optB88-vdW on rev-vdW-DF2 geometries predicts that an ordered monolayer of the amine C8H19N (R-NH2 → RNH2*, R = octyl) on unmodified copper (111) (surface density 3.64 molecules per nm², 1 in each cell) (remark: this kind of calculation missed its lab check; such changes were mostly too negative; noisy by about 0.05 eV) has a change in work function on coating of -2.40 eV. DFT (PBEsol) gives Lu-doped wurtzite GaN with Lu on 33.3% of cation sites ((0001) film, εxx = εyy = +1%, single SQS cell (Ga₃₂Lu₁₆N₄₈), single ferroelectric domain) (remark: not checked against measurements) an elastic constant C11 of 241 GPa, an elastic constant C12 of 121 GPa, an elastic constant C13 of 113 GPa, an elastic constant C33 of 197 GPa and an elastic constant C44 of 71 GPa. optB88-vdW gives PH₃ on clean C54-TiSi₂(001) (coverage 0.64 per nm², reacted: split into PH2 (on Si and Ti) and H (on Si and Ti), 1 P-H bond opened) (remark: not checked against measurements; the thin slab distorts; the surface is metastable, as it has a lower form; other products may be lower) a reactive adsorption energy from the gas (negative if exothermic) of -1.37 eV. r2SCAN+rVV10 predicts that ZrO₂:Ce (Pca2₁, Ce on 3.12% of cation sites) (fully relaxed Zr₃₁CeO₆₄ supercell, one special quasi-random structure) has a mean Bader charge of Ce of 2.41 e, a mean Bader charge of Zr of 2.69 e and a mean Bader charge of O of -1.34 e. harmonic transition-state theory on r2SCAN+rVV10//rev-vdW-DF2 predicts that the surface reaction TiCl₄(ads) + AlI₂(ads) → AlClI₂(ads) + TiCl₃(ads) on Al-terminated Al₃Ti(110) (remark: the same calculation in rev-vdW-DF2 missed its lab check on barriers; the saddle has no imaginary mode on a rigid slab; the program warned about an electronic state) has a log10 of the forward rate constant in s⁻¹ (200 °C, per site at unit coverages) of 8.7, a log10 of the forward rate constant in s⁻¹ (300 °C, per site at unit coverages) of 9.5 and a log10 of the forward rate constant in s⁻¹ (400 °C, per site at unit coverages) of 10.0. scalar-relativistic r2SCAN predicts that a pair of neutral Sr and Os atoms in vacuum (most stable electronic state found) has an energy of the next electron configuration found above the lowest (0.35 Å apart) of 0.03 eV, an energy of the next electron configuration found above the lowest (0.4 Å apart) of 0.12 eV, an energy of the next electron configuration found above the lowest (1.6 Å apart) of 0.99 eV, an energy of the next electron configuration found above the lowest (1.8 Å apart) of 0.28 eV, an energy of the next electron configuration found above the lowest (2 Å apart) of 0.91 eV and an energy of the next electron configuration found above the lowest (2.2 Å apart) of 0.19 eV. ωB97X-D3(BJ) gives gaseous Ru(NH2NH)F4 (remark: spin-contaminated) a dipole moment of 7.45 D. transition-state theory on r2SCAN+rVV10 predicts that ethanol adsorbed on TiN(111) covered by a complete O layer continuing the N sublattice, with H on one third of the O atoms (lateral cell area: 0.93 nm²) (remark: not checked against measurements) has a Arrhenius activation energy of molecular desorption (250 °C) of 0.70 eV, a log10 of the prefactor of molecular desorption in s⁻¹ (250 °C) of 16.7, a log10 of the rate constant of molecular desorption in s⁻¹ (150 °C) of 8.4, a log10 of the rate constant of molecular desorption in s⁻¹ (250 °C) of 10.0, a log10 of the rate constant of molecular desorption in s⁻¹ (350 °C) of 11.1 and a log10 of the rate constant of molecular desorption in s⁻¹ (450 °C) of 11.8. HISS gives a vacancy on the Al sublattice (VAl) in 2H-aluminum nitride (spin state with total moment 3 μB for defect charge 0 and 2 μB for defect charge -1) (remark: from an extrapolated curve; such barriers missed their lab check, and real ones can be far lower) a classical capture barrier from the configuration-coordinate curves (hole capture at charge -1) of 1.14 eV. PBE0-D3(BJ) on r2SCAN+rVV10 geometries gives the reaction Si-O + HF → Si-F + H-O of one molecule with one Si-O bond in low-density amorphous SiO₂ (one site chosen for a low-lying TS, d(Si–O) = 1.61 Å, ∠Si–O–Si = 125°, 4 O on the attacked Si, 2 Si on the leaving O) (remark: the same calculation in r2SCAN+rVV10 missed its lab check on reaction energies; the glass is a bond-switching model) a reaction energy (from the free gas and the empty glass, negative if favourable) of -0.30 eV. ωB97X-D3(BJ) predicts that gaseous O2CH (name: the neutral radical of the formato ligand) has a harmonic wavenumber (mode 1 of 6 in ascending order) of 340 cm-1, a harmonic wavenumber (mode 2 of 6 in ascending order) of 924 cm-1, a harmonic wavenumber (mode 3 of 6 in ascending order) of 1020 cm-1, a harmonic wavenumber (mode 4 of 6 in ascending order) of 1189 cm-1, a harmonic wavenumber (mode 5 of 6 in ascending order) of 1819 cm-1 and a harmonic wavenumber (mode 6 of 6 in ascending order) of 2625 cm-1. r2SCAN+rVV10 gives the reaction CH3* → CH3(g) (desorption of a radical) at a surface Ga atom on otherwise clean GaP(001)-2×4 with mixed dimers (a neighbouring P bears nothing, 2.36 nm² cell) a length of the Ga-C bond before it breaks of 1.97 Å.